Nb-V-Co compound Nb₂VCo₃ [P6₃/mmc]
functional: r2SCAN
V/N: 13 Å^3/atom

La-Hf-Pd compound LaHfPd₆ [Fm-3m], (111) slab
functional: r2SCAN
γ_surf: 1.5 J/m²

chalcopyrite CuInS2 [I-42d], (102) surface
functional: r2SCAN
γ_surf: 0.6 J/m²

Sr3ZnIn [P21/m], (10-3) surface
functional: r2SCAN
E_vac − EF: 2.8 eV

Sb16 Te3 [R-3m]
functional: r2SCAN+rVV10
bulk modulus K: 39 GPa

Ca-Rh-Be compound CaRhBe [P4/nmm]
functional: anisotropic Eliashberg theory in r2SCAN
r2SCAN superconducting critical temperature from the anisotropic Eliashberg equations with any spin–orbit coupling (SOC) correction applied: 0.0 K

bismuth copper telluride (BiCuTe₂) [P3m1]
functional: HSE06, on the structure from r2SCAN+rVV10
ion-clamped dielectric constant from the HSE06 hybrid functional: 21.45

lanthanum niobium silicide (LaNbSi₃) [I4mm]
functional: linear response in PBEsol
electron-phonon mass enhancement parameter λ: 0.74

LiNi4Zn8 [I4/mmm], (101) surface, no spin
functional: r2SCAN
γ_surf: 1.5 J/m²

VMnP [Pnma]
functional: r2SCAN
bulk modulus K: 180 GPa

Y-Au compound Y₅Au₂ [C2/c], (31-1) slab
functional: r2SCAN
remark: perhaps lowered by a distortion
γ_surf: 1.2 J/m²

Rb₂WSe₄ (rubidium tetraselenotungstate) [Pnma]
functional: a photodiode's simulation (drift-diffusion, with HSE06's gap and carriers and r2SCAN+rVV10's spectrum)
remark: for evenly absorbed light, since the calculation absorbs none
bandwidth (BW) as a photodiode: 2.04 GHz
saturation photocurrent density: 677.1 A/cm²

Zn3SeS2 [Cc]
functional: r2SCAN
κL along the highest-κ direction at 300 K (r2SCAN, BTE): 19.31 W m⁻¹ K⁻¹
relative increase in r²SCAN κ_lat at T = 300 K on removing phonon-isotope scattering: 5.1 %

Mo₂C (dimolybdenum carbide) [P-31m]
functional: r2SCAN
lowest principal resistivity ρ_min at 300 K (phonon scattering only): 48.16 μΩ·cm

BiWSbO6 [C2]
functional: r2SCAN
calculated smallest valence-to-conduction band separation at the same k-point: 2.61 eV

orthorhombic calcium metagermanate perovskite
functional: HSE06
calculated energy band gap: 4.0 eV

hafnium carbide (Hf₆C) [R-3], (0001) slab
functional: r2SCAN
E_vac − EF: 4.4 eV

MgPt2 [Fd-3m], (211) surface
functional: r2SCAN
E_vac − EF: 4.6 eV

titanium iron silicide (Ti₂FeSi₂) [C2/m], wavelength: 633, thickness: 10
functional: r2SCAN, from the optical spectrum
ωp,intra: 2.26 eV

nickel indium tin selenide (Ni₃InSnSe₂) [R-3m]
functional: r2SCAN+rVV10, from the optical spectrum
ωp,intra: 3.77 eV

strontium samarium cobalt oxide (SrSmCoO₄) [I4mm]
functional: HSE06
theoretical density: 7.10 g/cm³
formation energy ΔEcp relative to the most competing phases: 20 meV atom⁻¹

NaPdF3 [Pnma]
functional: r2SCAN
bulk modulus K: 65 GPa

magnesium tantalum vanadium oxide (MgTa₄VO₁₂) [P1]
functional: Boltzmann equation in r2SCAN+U
remark: without scattering by spins
κ_lat anisotropy ratio (max/min) at 300 K from BTE calculations using r2SCAN with a Hubbard U correction: 1.51
r2SCAN+U BTE phonon thermal conductivity κph in the direction of poorest heat conduction at 300 K: 6.44 W m⁻¹ K⁻¹
r2SCAN+U BTE lattice thermal conductivity κ_lat at 300 K, averaged over x, y and z: 8.15 W m⁻¹ K⁻¹

magnesium iron germanide (MgFeGe) [P4/nmm], (001) slab
functional: r2SCAN
γ_surf: 0.9 J/m²